First-principles data

r²SCAN predicts that an Al<sub>Ga</sub> center in GaSb (neutral charge state) has a d_Al–Sb (4 nearest Sb) of 2.67 Å and an Al–Sb bond-stretching stiffness for each of the 4 Sb atoms closest to Al of 5.3 eV/Å².